Computed values

B11 TiAu by the Boltzmann equation for a metal (r²SCAN, scaled by Ziman's formula, with PBEsol's spin-orbit correction) → phonon-limited resistivity at 77 K by Ziman's formula 2.82 μΩ cm
ordered Hf0.25Ti0.75N in Cmmm, no. 65 by the Boltzmann equation for a metal (r²SCAN, scaled by Ziman's formula, with PBEsol's spin-orbit correction) → phonon-limited resistivity at 77 K by Ziman's formula 2.25 μΩ cm